EuFCl (P4/nmm): calculated and measured properties

Lattice constant a
- calculated, DFT-PBEsol: 4.02 Å
- experiment: 4.118 Å (PbFCl type)
- experiment: 4.127 Å (PbFCl type)

Lattice constant c
- calculated, DFT-PBEsol: 6.909 Å
- experiment: 6.971 Å (PbFCl type)